First-principles data

[r2SCAN+rVV10] Cu₂TeS₃ in #8: enthalpy of formation = -0.15 eV atom⁻¹
[r2SCAN+U] KVWBr₆ in #143: enthalpy of formation = -1.12 eV atom⁻¹
[r2SCAN+rVV10] SrCdI₄ in #12: enthalpy of formation = -1.29 eV atom⁻¹
[r²SCAN] Ge in P3m1: enthalpy of formation = 0.09 eV atom⁻¹
[r²SCAN] Rb2LiLuF6 in Fm-3m: enthalpy of formation = -3.59 eV atom⁻¹
[r2SCAN+U] Ba₆Mo₂Tc₃O₁₈ in #166: enthalpy of formation = -2.60 eV atom⁻¹
[GGA-PBE] Ta₄W₄Os in #12: enthalpy of formation = -0.20 eV atom⁻¹
[r2SCAN+U] Ba₂NiPoO₆ in #12: enthalpy of formation = -1.97 eV atom⁻¹
[r²SCAN] LiGaW₂O₈ in #13: enthalpy of formation = -2.31 eV atom⁻¹
[r²SCAN] La₂IrAuBi₂ in #115: enthalpy of formation = -0.88 eV atom⁻¹
[r²SCAN] LaPdZn₄Si₂ in #123: enthalpy of formation = -0.46 eV atom⁻¹
[r2SCAN+U] BiCoO(AsO₄) in #2: enthalpy of formation = -1.48 eV atom⁻¹